Calculated properties

## polar orthorhombic (Pca21) Hf0.5Zr0.5O2 with Al on 3.12% of the cation sites, Ga on 3.12% of the cation sites and compensating vacancies on 1.56% of the O sites, stress-free, one quasi-random Hf15Zr15AlGaO63 cell
LDA results
remark: not checked against measurements
B_VRH: 214 GPa
modulus of rigidity (Hill average): 91 GPa

## reaction Al(CH3CH(CH2)CH3)(Cp)* → Al(Cp)* + CH3CH(CH2)CH3* on Al-terminated Al3Ti(110)
harmonic transition-state theory on RPBE//rev-vdW-DF2 results
remark: no saddle, as the path falls straight to the products
log10(kf/s⁻¹) at 200 °C: 13.0
log10(kf/s⁻¹) at 300 °C: 13.0
log10(kf/s⁻¹) at 400 °C: 13.0
log10(k_rev/s⁻¹) at 300 °C, per site at unit coverages: 9.6

## Cu in Fm-3m, jump of one solute Sb atom into a neighboring Cu vacancy, 2.53 Å jump with fractional vector 0, 0.5, 0.5
RPBE results
remark: not checked against measurements
migration energy Em: 0.43 eV

## a-Si2N2O slab carrying 1.7 NH2, 3.4 OH and 3.4 NH per nm² of surface, etch step (*NH)(*O)SiF2 + HF(g) → (*O)SiF3···*NH2 (HF adding across the Si-N back bond; once the site has reacted with 1 HF), Si center with initial d(Si–F) = 1.58, 1.60 Å, d(Si–O) = 1.62 Å and d(Si–N) = 1.68 Å, cell area 1.18 nm²
HSE06-D3(BJ)//r2SCAN+rVV10 results
remark: r2SCAN+rVV10 missed its lab check on barriers; a higher saddle may lie on the way; its edge-sharing tetrahedra may be unusually reactive; one patch of a glass that a learned potential made; one site of one small amorphous model; the surface is metastable, as it has a lower form
activation barrier relative to the adsorbed reactants: 1.26 eV
ΔE‡ measured from the separated reactants: 0.52 eV
reverse barrier: 0.88 eV

## isolated neutral Ni–Cs diatomic system, collision treated classically, repulsive wall only, lowest state found, as a function of relative translational energy
scalar-relativistic LDA results
remark: not checked against measurements
MTCS at 100 eV: 4.20 Å²
MTCS at 300 eV: 2.75 Å²
MTCS at 1000 eV: 1.56 Å²
MTCS at 3000 eV: 0.825 Å²

## clean Si(001)-2×1, reaction AsH2C(CH3)3(g) → AsHC(CH3)3* + H* (dissociative adsorption) at facing atoms of two dimer rows (bare Si and bare Si), 2.36 nm² cell
r2SCAN+rVV10 results
remark: a state with two lone dangling bonds may have a lower, spin-polarized form
zero-point correction to the reaction energy (from the separated reactants to the product): 0.03 eV

## a free-standing (011) film of 8 cation layers cut from monoclinic (P21/c) HfO2, with 3 NH3 taken up on each face per 37 Å² cell
r2SCAN+rVV10 results
remark: not checked against measurements; sensitive to the arrangement of H; the k-mesh can miss a band edge
depth of the valence band maximum below the higher of the two surface vacuum levels: 4.29 eV
surface ionization potential on the side where the vacuum level lies lower: 4.18 eV
electron affinity referenced to the higher of the slab's two vacuum levels: 0.82 eV
E_vac − E_CBM on the side where the vacuum level is lower: 0.71 eV
calculated energy band gap (counting any surface states): 3.5 eV

## bare (0001) surface of α-Al2O3, intact adsorbed ZnEt2, at a coverage of 0.73/nm²
r2SCAN on r2SCAN+rVV10 geometries results
remark: at best metastable, as a reacted form is lower
ΔVL on adsorption with respect to the adsorbate-free substrate: -0.48 eV